First-principles data

## TiTa2Fe3 (P4/mmm)
DFT (PBEsol) results
remark: without LO-TO splitting
highest Γ-point phonon frequency: 284 cm⁻¹

## Cd<sub>2</sub>S<sub>3</sub>SeZn<sub>2</sub> (Pmm2)
DFT (PBEsol) results
remark: without LO-TO splitting
highest Γ-point phonon frequency: 302 cm⁻¹

## C<sub>5</sub>H<sub>13</sub>Cl<sub>3</sub>N<sub>2</sub>Mn (P2<sub>1</sub>)
rVV10 results
remark: without LO-TO splitting
highest Γ-point phonon frequency: 3224 cm⁻¹

## NbPt<sub>7</sub> (Fm-3m)
GFN1-xTB (tight binding) results
remark: without LO-TO splitting
highest Γ-point phonon frequency: 160 cm⁻¹